Simulation summary

formula & space group & method & electronic permittivity in HSE06 \\
\hline
SrNiTeO6 & P312 & HSE06, on the structure from r2SCAN+U & 4.28 \\
beta-copper tetraborate & - & HSE06, on the structure from r2SCAN+U+rVV10 & 3.24 \\